Simulation summary

At the rev-vdW-DF2 level, the band of the rock of CH2 bonded to C and N (mixed with the rock of CH3 bonded to C; one mode per cell) at the reacting site after the step (O)2Hf(NEtMe)2* + H2O → (O)2Hf(NEtMe)(OH)* + HNEtMe (earlier: Hf(NEtMe)4 binds at O-H and loses NEtMe as HNEtMe, then the grafted group loses NEtMe as HNEtMe to another O-H) on amorphous SiO2 with 4.1 OH per nm² (1.5 nm² cell) (remark: not checked against measurements; one small patch, and a learned potential made the glass; the product may have lower forms) shows an IR intensity per cell from the dynamic dipole normal to the surface of 0.0 km/mol.

At the r²SCAN+rVV10 level, the band of the bend of SiH bonded to three Si (the lower in wavenumber of 2 such; one mode per cell) at the reacting site after the step Si2H6(g) → SiH3* + SiH3* (at two bonded surface atoms (bare Si and bare Ge)) on otherwise hydrogen-covered silicon (110) face (cell area 1.3 nm²) (remark: not checked against measurements; the product may have lower forms) shows an IR intensity per cell from the dynamic dipole normal to the surface of 0.7 km/mol.

According to rev-vdW-DF2, the band of the antisymmetric deformation of CH3 bonded to N (the lower in wavenumber of 2 such; 2 modes per cell) at the reacting site after the step SiMe3(NMe2) → SiMe3* + NMe2* on uncovered (111) face of rhodium (cell area 1.0 nm²) (remark: not checked against measurements; the product may have lower forms) has an IR intensity per cell from the dynamic dipole normal to the surface of 0.4 km/mol.

According to r²SCAN+rVV10, the band of the symmetric C-H stretch of CH3 bonded to C (3 modes per cell) at the reacting site after the step AsH2C(CH3)3(g) → AsHC(CH3)3* + H* (at two bonded surface atoms (bare Al and bare As)) on bare (110) face of AlAs (cell area 1.4 nm²) (remark: not checked against measurements; the product may have lower forms) has an IR intensity per cell from the dynamic dipole normal to the surface of 50 km/mol.

According to DFT (PBEsol), the band of the in-plane vibration of H bonded to three Ru (the lower in wavenumber of 2 such; 3 modes per cell) at the reacting site before the step SiH2* → SiH* + H* (earlier: SiH4 dissociates at its bond to H, then the fragment gives H to the face) on uncovered (0001) face of ruthenium (cell area 1.0 nm²) (remark: not checked against measurements; one H had left the Si atom beforehand, which the equation doesn't show) has an IR intensity per cell from the dynamic dipole normal to the surface of 0.0 km/mol.

At the DFT (PBEsol) level, the band of the symmetric N-H stretch of NH2 bonded to Hf and N (one mode per cell) at the reacting site after the step N-HfCl3* + N2H4 → N-HfCl2(NHNH2)* + HCl (earlier: HfCl4 binds at N-H and loses Cl as HCl) on β-Si3N4(0001) with NH2 and NH coverages of 6.0 and 6.0 nm⁻² (cell area 1.5 nm²) (remark: not checked against measurements; the product may have lower forms) shows an IR intensity per cell from the dynamic dipole normal to the surface of 0.3 km/mol.

At the DFT (PBEsol) level, the band of the bend of OH bonded to Hf and Mo (mixed with the Hf-O stretch of OH bonded to Hf and Mo; the lower in wavenumber of 2 such; one mode per cell) at the reacting site after the step O-MoF5* + H2O → O-MoF4(OH)* + HF (earlier: MoF6 binds at O-H and loses F as HF) on hydroxylated (-111) surface of monoclinic HfO2 with 2.3 terminal OH/nm² and 2.3 bridging OH/nm² (cell area 1.3 nm²) (remark: not checked against measurements; other bonds also changed, which the equation doesn't show; the product may have lower forms; less sure, as it couples to atoms that were held; rough, from few k-points) shows an IR band intensity per simulation cell (sum over both field directions parallel to the surface) of 150 km/mol.

According to r²SCAN+rVV10, the band of the O-H stretch of hydrogen-bonded OH bonded to two Zn (one mode per cell) at the reacting site before the step O-SiH2(NEt2)* + H2O → O-SiH2(OH)* + HNEt2 (earlier: SiH2(NEt2)2 binds at O-H and loses NEt2 as HNEt2) on amorphous InGaZnO4 with 6.9 OH/nm² (cell area 1.2 nm²) (remark: not checked against measurements; one small patch, and a learned potential made the glass) has an IR intensity per cell from the dynamic dipole normal to the surface of 18 km/mol.

At the DFT (PBEsol) level, the band of the less bonded S-H stretch of hydrogen-bonded SH2 bonded to Zn (the higher in wavenumber of 2 such; one mode per cell) at the reacting site after the step S-H* + SiMe3(NMe2) → S-SiMe3* + HNMe2 on H2S/zb-ZnS(110) (one molecule per top-layer Zn, 1/3 dissociated into SH and H) (cell area 1.2 nm²) (remark: not checked against measurements; the product may have lower forms; rough, from few k-points) shows an IR band intensity per simulation cell (sum over both field directions parallel to the surface) of 850 km/mol.

At the DFT (PBEsol) level, the band of the bend of OH bonded to three La (the highest in wavenumber of 3 such; one mode per cell) at the reacting site before the step O-HfCl3* + H2O → O-HfCl2(OH)* + HCl (earlier: HfCl4 binds at O-H and loses Cl as HCl) on (0001)-oriented hexagonal La2O3 with a hydroxylated surface (OH coverage: 10.0 nm⁻²) (cell area 1.2 nm²) (remark: not checked against measurements; one of several forms of this termination; rough, from few k-points) shows an IR band intensity per simulation cell (sum over both field directions parallel to the surface) of 200 km/mol.

At the r²SCAN+rVV10 level, the band of the symmetric Ru-C stretch of CH bonded to two C and Ru (one mode per cell) at the reacting site after the step RuCp2 → Ru(C5H5)* + C5H5* on uncovered (111) face of copper (cell area 0.9 nm²) (remark: not checked against measurements; the product may have lower forms) shows an IR intensity per cell from the dynamic dipole normal to the surface of 2.0 km/mol.

At the r²SCAN+rVV10 level, the band of the symmetric C-H stretch of CH3 bonded to Ir (one mode per cell) at the reacting site before the step Me* + H* → CH4 (earlier: CH4 dissociates at a bond to H) on bare Ir(111) (1.0 nm² cell) (remark: not checked against measurements) shows an IR intensity per cell from the dynamic dipole normal to the surface of 4.4 km/mol.

At the rev-vdW-DF2 level, the band of the symmetric N-H stretch of weakly hydrogen-bonded NH2 bonded to Ga and Hf (one mode per cell) at the reacting site after the step N-H* + HfCl4 → N-HfCl3* + HCl on (NH2 + H)/GaN(10-10) at full coverage (one NH2 atop each surface Ga, one H atop each surface N) (cell area 1.0 nm²) (remark: not checked against measurements; the product may have lower forms) shows an IR intensity per cell from the dynamic dipole normal to the surface of 1.3 km/mol.

According to DFT (PBEsol), the band of the antisymmetric Al-F stretch of F bonded to two Al (mixed with the Al-F stretch of F bonded to two Al; the higher in wavenumber of 2 such; 2 modes per cell) on fluorinated α-Al2O3(0001), with 15.3 bridging F per nm² (1.4 nm² cell) (remark: not checked against measurements) has an IR intensity per cell from the dynamic dipole normal to the surface of 57 km/mol.

At the rev-vdW-DF2 level, the band of the torsion of CH3 bonded to two Mo and Pt (mixed with the symmetric Mo-C stretch of CH3 bonded to two Mo and Pt; one mode per cell) at the reacting site after the step Pt(MeCp)Me3 → Pt(MeCp)Me2* + Me* on uncovered (110) face of molybdenum (cell area 1.1 nm²) (remark: not checked against measurements; other bonds also changed, which the equation doesn't show; the product may have lower forms) shows an IR intensity per cell from the dynamic dipole normal to the surface of 0.1 km/mol.

At the DFT (PBEsol) level, the band of the Mo-O stretch of O bonded to Mo and Zr (the lower in wavenumber of 2 such; one mode per cell) at the reacting site after the step MoO2Cl2 → MoO2Cl* + Cl* on pristine m-ZrO2(-111) surface (cell area 1.3 nm²) (remark: not checked against measurements; the product may have lower forms; rough, from few k-points) shows an IR band intensity per simulation cell (sum over both field directions parallel to the surface) of 460 km/mol.